Computed values

When boron in-diffusion at Cu(110) (1.8 B nm⁻², initial state: lowest-energy site ≤ 2.15 Å deep, final state: lowest-energy site 2.15–4.3 Å deep) is calculated with r²SCAN+rVV10 + harmonic transition-state theory on rescaled rev-vdW-DF2 geometries and vibrations (remark: not checked against measurements; a host atom moved far off its site), the log10 of the rate constant in s⁻¹ (200 °C) is 1.3, the log10 of the rate constant in s⁻¹ (300 °C) is 3.3 and the log10 of the rate constant in s⁻¹ (400 °C) is 4.7.
We ran r²SCAN on HSE06 geometries on a pair made of a phosphorus-on-nitrogen substitution and an iron-on-gallium substitution in gallium nitride (charge +1, spin 2, about C3v symmetry, nucleus: Fe with 3 N at 1.91 Å and 1 P at 2.22 Å, part of the defect and with the most spin) (remark: may be spin-contaminated) and found that its net spin on the atom (in its Voronoi cell) is 3.394 electrons.
We ran r²SCAN on the oxygen vacancy with added hydrogen near the interface between HfO₂ and (001) silicon (1.1 Å deep in a-HfO₂ from interface 1 (top (001) surface of Si)) (remark: one site in one model; shallow levels aren't counted) and found that its stable charge across the gap of Si is 1 e.
We ran ωB97M-V/SMD//B3LYP-D4 on the transition state in the aqueous oxidation of the Ge-H bond of Ge(GeH3)3-H (a cluster model of germanium) by H2O2 with NH3 (3 further explicit waters, etchant at 1 mol/L, its parts already together, one-step oxidation; at this point: Ge-O forms, H-O forms, Ge-H breaks, O-O breaks and H transfer) (remark: probably too high, as this functional overestimates saddles with a long O-O bond) and found that its Ge-H Wiberg bond order (bond to the leaving group) is 0.64, its intrinsic atomic orbital charge on the central Ge is 0.04 e, its intrinsic atomic orbital charge on the leaving H is 0.07 e and its Ge-O Wiberg bond order (forming bond) is 0.15.
We ran RPBE on r²SCAN geometries on platinum diffusing by the vacancy mechanism in titanium diboride (space group P6/mmm, hexagonal) (Ti-site substitutional–vacancy pair, vacancy also on the Ti site) (remark: not checked against measurements; may not be converged with the cell's size) and found that its solute-vacancy binding energy (positive if they attract) is 0.66 eV.
We ran r²SCAN on polar o-phase ZrO₂ (Pca21, No. 29) with anion-site fractions of 1.56% N and 1.56% H (Zr₃₂O₆₂NH supercell, cell shape and volume relaxed to zero stress) and found that its mean static permittivity (at fixed strain) is 25.8, its static permittivity along the long axis a (at fixed strain) is 22.1, its static permittivity along b (at fixed strain) is 27.2 and its static permittivity along the polar axis c (at fixed strain) is 28.0.
When the reaction Al-O + NH3 → Al-NH2 + H-O of one molecule with one Al-O bond in Al₃O₃N (amorphous) (at one 1.78 Å bond picked for a low transition state and for a low product, with the attacked Al bonded to 4 O and 1 N, and the leaving O to 3 Al at angles of 131° and 134° to the bond) is calculated with r²SCAN+rVV10 (remark: a learned potential made the glass; other bonds change too), the zero-point correction to the energy of the molecule beside the bond before it reacts (relative to the free gas and the empty glass) is 0.17 eV.
We ran HSE on P on Si's site with added H near the interface of Si3N4 on Si(001) (9.3 Å into the Si from interface 1) (remark: one site in one model; shallow levels aren't counted; the passivant doesn't stay bonded at the defect; its depth differs with its charge) and found that its stable charge with the Fermi level at the VBM of Si is 2 e and its stable charge with the Fermi level at the CBM of Si is 0.00 e.
We ran r²SCAN on HSE06 geometries on a pair made of a sulfur-on-oxygen substitution and a magnesium-on-silicon substitution in α-quartz silica (space group P3₂21, trigonal) (charge +1, spin 1/2, about C1 symmetry, nucleus: O with 1 Si at 1.59 Å and 1 Mg at 1.86 Å, 2.53 Å from the atom with the most spin) (remark: this charge is never the stable one; in a test radical the isotropic part was over 25% off the all-electron value) and found that its isotropic ¹⁷O hyperfine coupling a is -53.3 MHz and its axial ¹⁷O hyperfine coupling b (A∥ = a + 2b) is -22.1 MHz.
When the reaction of SiCl₄ with CH₃C(O)OH to form SiCl₃OC(CH₃)(O) and HCl in the gas phase is calculated with transition-state theory with Eckart tunneling on ωB97M-V//ωB97X-D3(BJ) (remark: this method missed its lab check on rates; part of the path wasn't followed, so the barrier may be higher), the log10 of the reaction probability per collision (100 °C, high-pressure limit) is -13.8, the log10 of the reaction probability per collision (200 °C, high-pressure limit) is -12.1, the log10 of the reaction probability per collision (300 °C, high-pressure limit) is -10.9 and the log10 of the reaction probability per collision (400 °C, high-pressure limit) is -10.1.
When CH₃CHCHC* → CH₂CHCHC* + H* on the Ni/Si-terminated NiSi(010) surface (lattice parameters b < a < c) is calculated with RPBE//rev-vdW-DF2, the activation barrier from the adsorbed reactant is 1.09 eV.
When the aqueous cleavage of the Si-O bond of Si(OSiH3)2(OH)-OH (a cluster model of SiO2) by two HF (3 further explicit waters, etchant at 1 mol/L, its parts already together, associative path) is calculated with LC-ωPBE-D3(BJ)/SMD//B3LYP-D4 (remark: this method missed its lab check), the Gibbs energy barrier at 25 °C (largest rise from the reactants or any minimum reached first) is 66.1 kJ/mol and the log10 of the Eyring rate per bond in s⁻¹ (25 °C, 1 mol/L of preassociated etchant) is 1.2.
When an osmium-on-aluminum substitution in aluminum nitride (total magnetization (μB): 2 for q = -1, 3 for q = -2) is calculated with r²SCAN (remark: the carrier changes its orbital on the way; one vibration describes it poorly; such barriers missed their lab check, and real ones can be far lower), the classical capture barrier from the configuration-coordinate curves (electron capture at charge -1) is 0.03 eV, the Marcus capture barrier (electron capture at charge -1) is 0.00 eV and the Marcus capture barrier (hole capture at charge -2) is 1.76 eV.
When H₃PO₄-assisted hydrolysis of the Si–Ge bond in the SiGe cluster model SiH₂(OH)-GeH₃ in aqueous solution (3 additional explicit water molecules, 1 M etchant, direct pathway without adduct formation) is calculated with LC-ωPBE-D3(BJ)/SMD//B3LYP-D4 (remark: this method missed its lab check; ωB97M-V's barriers for Ge and SiGe are far above those from measured etch rates), the Gibbs energy barrier at 25 °C (largest rise from the reactants or any minimum reached first) is 114.4 kJ/mol and the log10 of the Eyring rate per bond in s⁻¹ (25 °C, 1 mol/L of etchant) is -7.2.
We ran optB88-vdW//rev-vdW-DF2 on the reaction of adsorbed cyclo[CCH(O)CH₂CH₂CCHCH₂CH₂] with adsorbed O to adsorbed cyclo[CCH(O)CH₂CH₂CCHCHCH₂] and OH on Rh(100) (remark: not checked against measurements) and found that its reaction energy (each species adsorbed separately) is -0.55 eV.
When the ligand-exchange pathway from WF₆ + In(CH₃)₃ to W(CH₃)F₅ + In(CH₃)₂F in the gas phase is calculated with PBE0-D3(BJ)//ωB97X-D3(BJ) (ωB97X-V for some structures) (remark: not checked against measurements), the activation enthalpy at 298 K (from separated reactants, singlet path) is 53.9 kJ/mol.
When an isolated W adatom on 2 ML of pseudomorphic Rh on Ru(0001) is calculated with GGA-PBEsol (remark: the added element's arrangement is assumed), the distance to the nearest Rh atom (at its lowest site) is 2.28 Å, the height above the clean surface's outermost atom (at its lowest site) is 1.60 Å, the Bader charge (at its lowest site) is 0.76 e, the magnitude of its Hirshfeld spin moment (at its lowest site) is 0.00 μB and the energy in the hcp hollow less that in the fcc hollow is -0.234 eV.
When an O atom (neighbours Ga at 1.82 Å (which has 4 O), Ga at 2.04 Å (6 O), In at 2.17 Å (4 O); 4.14 Å from the defect) at an O vacancy holding one H (charge 0; as H on metal; the missing O was bonded to 2 In and 2 Zn; nearest metals Zn at 1.9 Å, In at 2.3 Å, In at 2.3 Å, Zn at 2.5 Å and Zn at 3.1 Å) in amorphous InGaZnO_x (In/Ga/Zn molar ratio 3/1/1) is calculated with HSE06 on r²SCAN geometries (remark: not checked against measurements; a learned potential made the glass; it may ionize in a larger cell; this form is never the stable one in HSE06), the isotropic ¹⁷O hyperfine coupling is -93.0 MHz, the principal ¹⁷O hyperfine value (smallest in size) is -80.0 MHz, the principal ¹⁷O hyperfine value (middle in size) is -81.0 MHz and the principal ¹⁷O hyperfine value (largest in size) is -116 MHz.
We ran r²SCAN-D4/SMD//B3LYP-D4 on Ga-N cleavage by aqueous acetic acid in a Ga(OH)₂(H₂O)-NHGa(OH)₂(H₂O) cluster representing GaN (plus 3 explicit H2O, etchant conc. 1 M, route beginning with attachment of the incoming group to the metal) (remark: this method missed its lab check; the change with temperature is unreliable; the metal has fewer neighbors than in many solids, so may react far more easily than its film; the metal may hold too few waters; ωB97M-V's barriers on metals are below measured ones; forms with a further bridge, which can be much lower, were left out) and found that its log10 of the Eyring rate per bond in s⁻¹ (80 °C, 1 mol/L of etchant) is 4.7.
When H-containing C_Si complex near the SiO₂/4H-SiC(11-20) interface (4H-SiC side, 0.9 Å from interface no. 1) is calculated with HISS (remark: one site in one model; not checked against measurements), the passivation reaction energy (negative if exothermic) exchanging atoms with H2 molecules (Fermi level at mid-gap of 4H-SiC) is -0.44 eV.
We ran r²SCAN on HSE06 geometries on a pair made of a zirconium-on-aluminum substitution and an yttrium-on-aluminum substitution in alpha-alumina (space group R-3c, rhombohedral) (charge -1, spin 1, about C1 symmetry, nucleus: O with 3 Al at 1.82 to 2.06 Å and 1 Y at 2.23 Å, 3.34 Å from the atom with the most spin) and found that its quadrupole coupling eQVzz/h of ¹⁷O is 3.14 MHz and its net spin on the atom (in its Voronoi cell) is 0.042 electrons.
We ran r²SCAN on HSE06 geometries on a pair made of a gallium-on-hafnium substitution and a fluorine-on-oxygen substitution in HZO (space group Pc, monoclinic) (polar orthorhombic phase, Hf and Zr in alternate (001) planes, charge +1, spin 1/2, on the O site with 2 Hf and 1 Zr at a mean 2.11 Å, about C1 symmetry, nucleus: Zr with 7 O at 2.02 to 2.37 Å, 2.37 Å from the atom with the most spin) (remark: a lower, rearranged state exists) and found that its quadrupole coupling eQVzz/h of ⁹¹Zr is -42.8 MHz and its net spin on the atom (in its Voronoi cell) is -0.010 electrons.
We ran r²SCAN+rVV10 on the etch step (*Si)2(*SiH)Si• + HBr(g) → (*Si)2(*SiH)SiBr + H(g) (the dangling bond taking Br from HBr) on Si(100)-(2×1), with one H on each dimer atom (1.18 nm² cell) and found that its zero-point correction to the activation barrier (from the adsorbed state) is -0.09 eV, its zero-point correction to the transition-state energy (relative to the separated reactants) is -0.12 eV, its zero-point correction to the adsorption energy before reaction is -0.03 eV and its zero-point correction to the reaction energy (from the separated reactants to the separated products) is -0.13 eV.
When the water-solvated [RuO₂(C₆H₆O₇)(H₂O)] complex (trigonal bipyramidal, triplet, ligand bound by 1 alcohol O and 1 carboxyl O, protonated at carboxyl O ×2; ligand, in any protonation state: citrate) is calculated with B3LYP-D4/C-PCM with no outer waters, the bond length from Ru to the ligand's alcohol O is 1.866 Å, the bond length from Ru to the ligand's carboxyl O is 1.991 Å, the bond length from Ru to oxo is 1.711 Å and the bond length from Ru to water is 2.123 Å.
When the band of the umbrella of CH3 bonded to Pt (the lower in wavenumber of 2 such; 2 modes per cell) at the reacting site after the step Pt(MeCp)Me3 → C9H15Pt* + H* (Pt(MeCp)Me3 dissociates at a C-H bond of the ring's methyl) on clean Ir(111) (1.0 nm² supercell) is calculated with rev-vdW-DF2 (remark: such values missed their lab check in r2SCAN+rVV10; the product may have lower forms), the harmonic wavenumber (intensity-weighted mean) is 1198 cm-1.
When the recoil ejection of Ti from the surface of bare rutile TiO₂ (110) slab (Ti atom 1.44 Å below the topmost atom, with 5 Ti-O bonds to the surface, 27.24 eV recoil along the outward surface normal, 1.15 nm² cell, 0 K, single trajectory) is calculated with r²SCAN molecular dynamics, the magnetic moment within the Ti's atomic spheres (at 5.21 fs) is 0.00 μB, the magnetic moment within the Ti's atomic spheres (at 10.64 fs) is 0.00 μB, the magnetic moment within the Ti's atomic spheres (at 15.49 fs) is 0.00 μB, the magnetic moment within the Ti's atomic spheres (at 22.06 fs) is 1.24 μB, the magnetic moment within the Ti's atomic spheres (at 28.35 fs) is 1.84 μB and the magnetic moment within the Ti's atomic spheres (at 36.95 fs) is 1.91 μB.
When Mg on Ir's site in IrO2 (space group P42/mnm) (rich limits set by the pure elements or spontaneous vacancies, ignoring other compounds) is calculated with r²SCAN (remark: not checked against measurements), the solution energy (Ir-rich, Mg from bulk Mg) is -3.88 eV and the solution energy (O-rich, Mg from bulk Mg) is -6.74 eV.
We ran r²SCAN+rVV10 on a cadmium-on-hafnium substitution in 1T-hafnium disulfide (space group P-3m1, trigonal) (remark: this charge state isn't settled) and found that its Bader charge of the Cd atom (defect charge 0) is 0.91 e and its Bader charge of the Cd atom (defect charge -2) is 0.99 e.
We ran HSE on interstitial sulfur in beta-silicon carbide (at the energy minimum of the migration path) (remark: depends on the cell's size; not checked against measurements) and found that its relaxation volume (charge 0) is 17.9 Å³.
We ran r²SCAN on PBEsol geometries on In solute substituting for Au at the 60° dislocation with Burgers vector 1/2⟨110⟩ in gold (space group Fm-3m, cubic) (slip vector 1/2⟨110⟩ on (111), line sense along ⟨110⟩, one defect per 8.7 Å of dislocation length) (remark: this method missed its lab check in other metals) and found that its binding energy to the dislocation (positive if they attract) is 0.13 eV.
When an O vacancy with 2 Al in place of Hf and Zr beside it near the interface of orthorhombic Hf0.5Zr0.5O2(100) on amorphous SiO2 (in o-Hf₀.₅Zr₀.₅O₂, 0.3 Å away from interface 1) is calculated with HISS (remark: one site in one model; a metastable level in HSE06; involves a charge at which the stack's own anions bond to each other; the same calculation in HSE06 missed its lab check), the transition level above valence band of orthorhombic Hf0.5Zr0.5O2 (+2/+1) is 2.48 eV.
We ran r²SCAN on a pair made of a sulfur-on-oxygen substitution and a lanthanum-on-hafnium substitution in monoclinic hafnium oxide (space group P2₁/c, monoclinic) (charge-state-specific ground-state geometry) (remark: not checked against measurements) and found that its lowest principal value of the elastic dipole (positive if it expands the crystal) (charge +1, Fermi level at the valence band top) is 15.4 eV, its middle principal value of the elastic dipole (positive if it expands the crystal) (charge +1, Fermi level at the valence band top) is 32.0 eV and its highest principal value of the elastic dipole (positive if it expands the crystal) (charge +1, Fermi level at the valence band top) is 37.1 eV.